First-principles data

Calculations on MgGePb2N4 in I-4 (on the lattice of MgGeSn2N4) with LDA (remark: doubtful: the average over energy may be far from the value at the Fermi level itself, and can even change the other way) yield a density of states within about 0.2 eV of the Fermi level of 0.130 states/eV per atom.
With PBE+SOC, we obtain for a two-dimensional structure of MoReS2Se2 (uniaxial strain of +1.5% in the sheet plane, transverse to the shortest primitive vector) a density of states within about 0.2 eV of the Fermi level of 0.466 states/eV per atom.
Calculations on TaNbN in Cm, #8 (+1.6% (001) biaxial strain, out-of-plane dimension fixed) with LDA yield a density of states within about 0.2 eV of the Fermi level of 0.395 states/eV per atom.
Calculations on hexagonal close-packed Zn (5 GPa) with PBE yield a density of states within about 0.2 eV of the Fermi level of 0.189 states/eV per atom.
Calculations on TaNi3GeSi3 in Pm (+1.5% biaxial strain in the (001) plane) with LDA yield a density of states within about 0.2 eV of the Fermi level of 0.436 states/eV per atom.
Calculations on SiTe3S in Cm, #8 with r2SCAN yield a density of states within about 0.2 eV of the Fermi level of 0.298 states/eV per atom.
Calculations on TaCuAl2 in I4/mmm, #139 ([100], [001] shear strain component = +1.12%) with PBE yield a density of states within about 0.2 eV of the Fermi level of 1.095 states/eV per atom, a mean Fermi velocity of 2.758 10⁵ m/s, an energy relative to the unstrained cell of 0.408 meV/atom and a shear stress of 0.760 GPa.
Calculations on Ag2Au2OSe in Amm2, #38 with PBE yield a density of states within about 0.2 eV of the Fermi level of 0.085 states/eV per atom.
Calculations on VBiCl in P3m1, #156 with rev-vdW-DF2 (remark: doubtful) yield a density of states within about 0.2 eV of the Fermi level of 0.565 states/eV per atom and a spin polarisation near the Fermi level of 0.54 %.
Calculations on Ge2SiC in P3m1, #156 ((0001) plane strained biaxially by -1.5%) with GFN1-xTB (tight binding) yield a density of states within about 0.2 eV of the Fermi level of 0.159 states/eV per atom, a mean Fermi velocity of 2.769 10⁵ m/s, an energy relative to the unstrained cell of 4.303 meV/atom and a mean in-plane stress, positive in tension of -2.439 GPa.
With rSCAN, we obtain for TiNbN2 in P4/mmm, #123 a density of states within about 0.2 eV of the Fermi level of 0.464 states/eV per atom.
With optB88-vdW, we obtain for Li2AuGa in F-43m, #216 a density of states within about 0.2 eV of the Fermi level of 0.301 states/eV per atom and a mean Fermi velocity of 10.21 10⁵ m/s.
Calculations on PrAu2Cd in Fm-3m, #225 ((001) plane strained biaxially by +0.75%) with r2SCAN (remark: not the ground state) yield a density of states within about 0.2 eV of the Fermi level of 1.226 states/eV per atom, a mean Fermi velocity of 3.160 10⁵ m/s, a spin polarisation near the Fermi level of 52.44 % and a largest spin moment on one atom of 2.012 μB.
Calculations on NbWS3Se in P3m1, #156 ((0001) plane strained biaxially by +1.5%) with rev-vdW-DF2 yield a density of states within about 0.2 eV of the Fermi level of 0.476 states/eV per atom, an energy relative to the unstrained cell of 6.163 meV/atom and a mean in-plane stress, positive in tension of 3.521 GPa.
With PBE, we obtain for MnPt3 in Pm-3m, #221 (fixed MnNi3 cell) a density of states within about 0.2 eV of the Fermi level of 0.792 states/eV per atom, a mean Fermi velocity of 4.324 10⁵ m/s, a spin polarisation near the Fermi level of 44.69 % and a largest spin moment on one atom of 3.063 μB. Experimentally, unstrained MnPt3 (Cu3Au type, Pm-3m) has an ordered moment of 3.6 μB (for Mn, 77 K, atomically ordered).
Calculations on PbPt3S4 in Pmmm, #47 with MS2 yield a density of states within about 0.2 eV of the Fermi level of 0.413 states/eV per atom.
Calculations on IrSi in Pm-3m, #221 (fixed CoSi cell) with PW91 yield a density of states within about 0.2 eV of the Fermi level of 0.939 states/eV per atom.
With PBE, we obtain for Hg3CdS2Te2 in P4/mmm, #123 (3 GPa) a density of states within about 0.2 eV of the Fermi level of 0.470 states/eV per atom.
With LDA, we obtain for AlB2-type YB2 (-2% [11-20] uniaxial strain) a density of states within about 0.2 eV of the Fermi level of 0.343 states/eV per atom and a mean Fermi velocity of 5.915 10⁵ m/s.
With LDA, we obtain for TiMo in Pm-3m, #221 a density of states within about 0.2 eV of the Fermi level of 1.749 states/eV per atom and a mean Fermi velocity of 4.123 10⁵ m/s.
Calculations on Hf6ReGa2 in P-62m, #189 with PBE yield a density of states within about 0.2 eV of the Fermi level of 0.999 states/eV per atom.
With revPBE, we obtain for TaPtSe4 in P2/m, #10 a density of states within about 0.2 eV of the Fermi level of 0.517 states/eV per atom.
Calculations on ZrPt2NiGe4 in Pm, #6 with r2SCAN yield a density of states within about 0.2 eV of the Fermi level of 0.456 states/eV per atom.
With PBE, we obtain for Ti6GaBSb in P-6, #174 (8 GPa) a density of states within about 0.2 eV of the Fermi level of 0.641 states/eV per atom.
With PBEsol, we obtain for TaNb2N3 in Amm2, #38 (under uniaxial strain of +1.5% in the [100] direction, other dimensions fixed) a density of states within about 0.2 eV of the Fermi level of 0.076 states/eV per atom, an energy relative to the unstrained cell of 5.768 meV/atom and a uniaxial stress, positive in tension of 11.87 GPa.
Calculations on PrOCl in P4/nmm, #129 ((001) plane strained biaxially by +3%) with LDA yield a density of states within about 0.2 eV of the Fermi level of 3.519 states/eV per atom, a spin polarisation near the Fermi level of 100 %, a largest spin moment on one atom of 1.907 μB, an energy relative to the unstrained cell of 13.16 meV/atom and a mean in-plane stress, positive in tension of 3.634 GPa.
Calculations on GaGe in P63mc with MS2 yield a density of states within about 0.2 eV of the Fermi level of 0.368 states/eV per atom.
Calculations on RuPtPdNi in Pmmm, #47 (fixed FePtPdNi cell) with vdW-DF-cx yield a density of states within about 0.2 eV of the Fermi level of 1.534 states/eV per atom, a mean Fermi velocity of 2.966 10⁵ m/s and a largest spin moment on one atom of 0.000 μB.
Calculations on TiIn2 in I4/mmm with PBEsol (remark: doubtful) yield a density of states within about 0.2 eV of the Fermi level of 0.511 states/eV per atom.
Calculations on HfReS3Se in P3m1, #156 ([1-100], [0001] shear strain component = +4.5%) with LDA yield a density of states within about 0.2 eV of the Fermi level of 0.466 states/eV per atom.
With PBEsol, we obtain for γ-TiCu in P4/nmm, #129 (5 GPa) a density of states within about 0.2 eV of the Fermi level of 0.579 states/eV per atom, a mean Fermi velocity of 3.952 10⁵ m/s and a melting point of 1282 K. Measurements on TiCu (B11, P4/nmm) at ambient pressure find a melting point of 985 °C (congruent).
With PBE, we obtain for Cu2CdSnO4 in P-3m1, #164 (+1.6% (11-20) biaxial strain, out-of-plane dimension fixed) (remark: doubtful: the average over energy may be far from the value at the Fermi level itself, and can even change the other way) a density of states within about 0.2 eV of the Fermi level of 0.643 states/eV per atom.